| crystal | case | method | remark | result |
|---|---|---|---|---|
| the reaction C2H2* → 2 CH* on Ni-terminated δ-Ni2Si(100) (axes b < a < c) | - | harmonic transition-state theory on r²SCAN+rVV10//rev-vdW-DF2 | the same calculation in rev-vdW-DF2 missed its lab check on barriers; the saddle has no imaginary mode on a rigid slab; the surface itself rearranges; the barrier may be too low, as DFT didn't follow the whole path | log10 of the forward rate constant in s⁻¹ at 200 °C -4.2; log10 of the forward rate constant in s⁻¹ at 300 °C -1.1; log10 of the forward rate constant in s⁻¹ at 400 °C 1.0; log10(k_rev/s⁻¹) at 300 °C, per site at unit coverages 4.6; log10 of the reaction probability per gas-surface collision at 300 °C 0.0 |
| reaction Ir(MeCp)(chd)* + O* → Ir(cyclo[C(CH2)CHCHCHCH])(chd)* + OH* on Ir(111) | chd: 1,3-cyclohexadiene | harmonic transition-state theory on RPBE//rev-vdW-DF2 | - | log10(kf/s⁻¹) at 200 °C, per site at unit coverages 2.2; log10(kf/s⁻¹) at 300 °C, per site at unit coverages 4.1; log10(kf/s⁻¹) at 400 °C, per site at unit coverages 5.4; log10(k_rev/s⁻¹) at 300 °C, per site at unit coverages -7.7 |
| the reaction AlI2* + NiCl2* → AlClI2* + NiCl* on Al/Ni-terminated NiAl(110) | - | harmonic transition-state theory on rev-vdW-DF2 | this method missed its lab check on barriers; further bonds break past the saddle | log10(kf/s⁻¹) at 200 °C, per site at unit coverages 8.9; log10(kf/s⁻¹) at 300 °C, per site at unit coverages 9.6; log10(kf/s⁻¹) at 400 °C, per site at unit coverages 10.0 |
| CH₃C(CH₂)OH(a) → CH₃C(CH)OH(a) + H(a) on CoAl(110)-Al/Co | - | harmonic transition-state theory on r²SCAN+rVV10//rev-vdW-DF2 | the same calculation in rev-vdW-DF2 missed its lab check on barriers; the slab's lower magnetic state isn't used | log10 of the forward rate constant in s⁻¹ at 200 °C 11.7; log10 of the forward rate constant in s⁻¹ at 300 °C 12.0; log10 of the forward rate constant in s⁻¹ at 400 °C 12.2; log10(k_rev/s⁻¹) at 300 °C, per site at unit coverages 7.7; log10 of the reaction probability per gas-surface collision at 300 °C 0.0 |
| the reaction MoOF4* → MoF4* + O* on Mo(111) | - | harmonic transition-state theory on r²SCAN+rVV10//rev-vdW-DF2 | the same calculation in rev-vdW-DF2 missed its lab check on barriers; it probably has a faster way to split; a reactant or product has no intact minimum; further bonds break past the saddle | log10 of the forward rate constant in s⁻¹ at 200 °C 4.3; log10 of the forward rate constant in s⁻¹ at 300 °C 5.9; log10 of the forward rate constant in s⁻¹ at 400 °C 7.0; log10 of the reaction probability per gas-surface collision at 300 °C 0.0 |
| the reaction AlH3(N(CH3)3)* → AlH3* + N(CH3)3* on Ni(111) | - | harmonic transition-state theory on rev-vdW-DF2 | this method missed its lab check on barriers; it probably has a faster way to split; no saddle, and the path may rise further | log10 of the forward rate constant in s⁻¹ at 200 °C -2.1; log10 of the forward rate constant in s⁻¹ at 300 °C 0.6; log10 of the forward rate constant in s⁻¹ at 400 °C 2.6; log10(k_rev/s⁻¹) at 300 °C, per site at unit coverages 6.9; log10 of the reaction probability per gas-surface collision at 300 °C 0.0 |
| the reaction TaH2(Cp)* → TaH(Cp)* + H* on Si-terminated TaSi2(10-12) | - | harmonic transition-state theory on rev-vdW-DF2 | this method missed its lab check on barriers; the surface itself rearranges | log10 of the forward rate constant in s⁻¹ at 200 °C 10.8; log10 of the forward rate constant in s⁻¹ at 300 °C 11.2; log10 of the forward rate constant in s⁻¹ at 400 °C 11.5 |
| reaction SiN(C(CH3)(NCH(CH3)2))(CH(CH3)2)* → iPr-amd* + Si* on Co(0001) | iPr-amd: N,N'-diisopropylacetamidinate | harmonic transition-state theory on optB88-vdW//rev-vdW-DF2 | the same calculation in rev-vdW-DF2 missed its lab check on barriers; the barrier may be far too high, as the path may not begin at the reactant's lowest pose | log10 of the forward rate constant in s⁻¹ at 200 °C 6.9; log10 of the forward rate constant in s⁻¹ at 300 °C 7.8; log10 of the forward rate constant in s⁻¹ at 400 °C 8.5; log10(k_rev/s⁻¹) at 300 °C, per site at unit coverages 8.8 |
| reaction Rh(C2H4)2(acac)* → Rh(CH3C(O)CHC(CH2)O)(C2H4)2* + H* on Rh(211) | acac: acetylacetonate | harmonic transition-state theory on optB88-vdW//rev-vdW-DF2 | the same calculation in rev-vdW-DF2 missed its lab check on barriers | log10 of the forward rate constant in s⁻¹ at 200 °C 9.0; log10 of the forward rate constant in s⁻¹ at 300 °C 9.5; log10 of the forward rate constant in s⁻¹ at 400 °C 10.0; log10(k_rev/s⁻¹) at 300 °C, per site at unit coverages -2.8; log10 of the reaction probability per gas-surface collision at 300 °C 0.0 |
| CH₂CH(a) → CH₂(a) + CH(a) at the Si-terminated Mo₅Si₃(110) surface | - | harmonic transition-state theory on optB88-vdW//rev-vdW-DF2 | the same calculation in rev-vdW-DF2 missed its lab check on barriers | log10 of the forward rate constant in s⁻¹ at 200 °C 2.7; log10 of the forward rate constant in s⁻¹ at 300 °C 4.5; log10 of the forward rate constant in s⁻¹ at 400 °C 5.8; log10(k_rev/s⁻¹) at 300 °C, per site at unit coverages 3.6 |
| reaction Ru(acac)2(CO)2* + O* → Ru(CH3C(O)CHC(CH2)O)(acac)(CO)2* + OH* on Ru(10-15) | acac: acetylacetonate | harmonic transition-state theory on r²SCAN+rVV10//rev-vdW-DF2 | the same calculation in rev-vdW-DF2 missed its lab check on barriers; a lower path, on which other bonds change too, may exist | log10(kf/s⁻¹) at 200 °C, per site at unit coverages -1.1; log10(kf/s⁻¹) at 300 °C, per site at unit coverages 1.2; log10(kf/s⁻¹) at 400 °C, per site at unit coverages 2.9; log10(k_rev/s⁻¹) at 300 °C, per site at unit coverages -16.2 |
| AlCl(ad) + H(ad) → Al(ad) + HCl(ad) on Al/Sc-terminated Al₃Sc(111) | - | harmonic transition-state theory on RPBE//rev-vdW-DF2 | only an estimate, as no saddle converged | log10(kf/s⁻¹) at 200 °C, per site at unit coverages -5.7; log10(kf/s⁻¹) at 300 °C, per site at unit coverages -2.3; log10(kf/s⁻¹) at 400 °C, per site at unit coverages 0.2; log10(k_rev/s⁻¹) at 300 °C, per site at unit coverages 12.6 |
| HF* → F* + H* on Al-terminated γ-TiAl(110) | - | harmonic transition-state theory on rev-vdW-DF2 | this method missed its lab check on barriers | log10 of the forward rate constant in s⁻¹ at 200 °C 10.6; log10 of the forward rate constant in s⁻¹ at 300 °C 10.7; log10 of the forward rate constant in s⁻¹ at 400 °C 10.8; log10(k_rev/s⁻¹) at 300 °C, per site at unit coverages -3.4; log10 of the reaction probability per gas-surface collision at 300 °C -0.8 |
| the reaction Al(acac)(CH3)* → Al(acac)* + CH3* on Al-terminated θ-CuAl2(001) precovered with 10.9 O per nm² | 1.46 nm² cell, acac: acetylacetonate | harmonic transition-state theory on rev-vdW-DF2 | this method missed its lab check on clean surfaces' barriers; the surface itself rearranges; the layer rearranges into a lower form than its reference; the layer has a lower arrangement that the search missed; the barrier may be too high, as the path starts above the reactants' lowest state; counts from the reactant's rearranged layer; the top may be too high, as its layer is in a higher form than the reactant's; may include a further rebuilding of the surface; the path may rise further; only an estimate, as no saddle converged | log10 of the forward rate constant in s⁻¹ at 200 °C -9.6; log10 of the forward rate constant in s⁻¹ at 300 °C -6.3; log10 of the forward rate constant in s⁻¹ at 400 °C -3.9 |
| surface reaction NH₃_ads + I_ads → NH₂_ads + HI_ads on Si-terminated tetragonal MoSi₂(112) | - | harmonic transition-state theory on rev-vdW-DF2 | this method missed its lab check on barriers; a lower minimum lies just before the saddle | log10(kf/s⁻¹) at 200 °C, per site at unit coverages 2.0; log10(kf/s⁻¹) at 300 °C, per site at unit coverages 4.0; log10(kf/s⁻¹) at 400 °C, per site at unit coverages 5.4 |
| surface reaction CH₃CCHCCH₂* → CH₂CCHCCH₂* + H* on the Si-terminated PtSi(011) surface (axes b < a < c) | - | harmonic transition-state theory on RPBE//rev-vdW-DF2 | - | log10 of the forward rate constant in s⁻¹ at 200 °C -4.1; log10 of the forward rate constant in s⁻¹ at 300 °C -1.1; log10 of the forward rate constant in s⁻¹ at 400 °C 0.9; log10(k_rev/s⁻¹) at 300 °C, per site at unit coverages 5.8 |
| Hf(NH)I₂(a) → Hf(NH)I(a) + I(a) on HfN(100)-Hf/N | - | harmonic transition-state theory on RPBE//rev-vdW-DF2 | the program warned about an electronic state | log10 of the forward rate constant in s⁻¹ at 200 °C 9.2; log10 of the forward rate constant in s⁻¹ at 300 °C 9.8; log10 of the forward rate constant in s⁻¹ at 400 °C 10.2; log10(k_rev/s⁻¹) at 300 °C, per site at unit coverages 7.7 |
| elementary step H₂O(ads) + Cl(ads) → HCl(ads) + OH(ads) on the Al-terminated (110) surface of Al₃Ta | - | harmonic transition-state theory on r²SCAN+rVV10//rev-vdW-DF2 | the same calculation in rev-vdW-DF2 missed its lab check on barriers; a lower minimum lies just before the saddle | log10(kf/s⁻¹) at 200 °C, per site at unit coverages 7.2; log10(kf/s⁻¹) at 300 °C, per site at unit coverages 8.0; log10(kf/s⁻¹) at 400 °C, per site at unit coverages 8.6 |
| splitting of surface-bound Ta(NH₂)I₂ into surface-bound TaI₂ and NH₂ on the nitrogen-terminated (101̄1) face of the epsilon phase of TaN | - | harmonic transition-state theory on rev-vdW-DF2 | this method missed its lab check on barriers | log10 of the forward rate constant in s⁻¹ at 200 °C 6.2; log10 of the forward rate constant in s⁻¹ at 300 °C 7.4; log10 of the forward rate constant in s⁻¹ at 400 °C 8.2; log10(k_rev/s⁻¹) at 300 °C, per site at unit coverages 3.7 |
| reaction CuCl* + BH2* → Cu* + BH2Cl* on Cu(111) | - | harmonic transition-state theory on rev-vdW-DF2 | this method missed its lab check on barriers; the saddle is only one stage's, and another may be higher; DFT didn't follow the whole path | log10(kf/s⁻¹) at 200 °C, per site at unit coverages 11.1; log10(kf/s⁻¹) at 300 °C, per site at unit coverages 11.3; log10(kf/s⁻¹) at 400 °C, per site at unit coverages 11.5; log10(k_rev/s⁻¹) at 300 °C, per site at unit coverages 11.7 |
| surface reaction CH₂NCH(ads) → CH₂NC(ads) + H(ads) on the Mo/N-terminated (001) plane of β-Mo₂N | - | harmonic transition-state theory on RPBE//rev-vdW-DF2 | the program warned about an electronic state | log10 of the forward rate constant in s⁻¹ at 200 °C 7.9; log10 of the forward rate constant in s⁻¹ at 300 °C 8.9; log10 of the forward rate constant in s⁻¹ at 400 °C 9.5; log10(k_rev/s⁻¹) at 300 °C, per site at unit coverages 9.2 |
| loss of one Cl atom from adsorbed TiCl₃ to the surface, forming TiCl₂* and Cl*, on Al-terminated Al₃Ti(110) | - | harmonic transition-state theory on optB88-vdW//rev-vdW-DF2 | the same calculation in rev-vdW-DF2 missed its lab check on barriers | log10 of the forward rate constant in s⁻¹ at 200 °C 9.0; log10 of the forward rate constant in s⁻¹ at 300 °C 9.7; log10 of the forward rate constant in s⁻¹ at 400 °C 10.2; log10(k_rev/s⁻¹) at 300 °C, per site at unit coverages 11.7 |
| reaction RhCl(PF₃)₂* + AlH₂* → Rh(PF₃)₂* + AlH₂Cl* on the Al/Rh-terminated RhAl(110) surface | - | harmonic transition-state theory on rev-vdW-DF2 | this method missed its lab check on barriers; the barrier may be far too high, as the path may not begin at the reactant's lowest pose; no saddle was found on the path | log10(kf/s⁻¹) at 200 °C, per site at unit coverages 5.8; log10(kf/s⁻¹) at 300 °C, per site at unit coverages 7.1; log10(kf/s⁻¹) at 400 °C, per site at unit coverages 8.0; log10(k_rev/s⁻¹) at 300 °C, per site at unit coverages -5.9 |
| Si₃H₈(a) → SiH₃SiHSiH₃(a) + H(a) step on the C49-TiSi₂(021) slab terminated by Si (bulk cell with a < c < b) | - | harmonic transition-state theory on optB88-vdW//rev-vdW-DF2 | the same calculation in rev-vdW-DF2 missed its lab check on barriers; an adsorbate has partly split; further bonds break past the saddle | log10 of the forward rate constant in s⁻¹ at 200 °C 12.2; log10 of the forward rate constant in s⁻¹ at 300 °C 12.2; log10 of the forward rate constant in s⁻¹ at 400 °C 12.2 |
| SiBrCH₃(a) → CH₃(a) + SiBr(a) at the Si-terminated Mo₃Si(110) surface | - | harmonic transition-state theory on RPBE//rev-vdW-DF2 | - | log10 of the forward rate constant in s⁻¹ at 200 °C -1.6; log10 of the forward rate constant in s⁻¹ at 300 °C 0.8; log10 of the forward rate constant in s⁻¹ at 400 °C 2.5; log10(k_rev/s⁻¹) at 300 °C, per site at unit coverages 1.3 |
| SiHCl₂(a) → SiHCl(a) + Cl(a) on NiSi(111)-Ni/Si | - | harmonic transition-state theory on RPBE//rev-vdW-DF2 | - | log10 of the forward rate constant in s⁻¹ at 200 °C 8.2; log10 of the forward rate constant in s⁻¹ at 300 °C 9.0; log10 of the forward rate constant in s⁻¹ at 400 °C 9.6; log10(k_rev/s⁻¹) at 300 °C, per site at unit coverages 4.3 |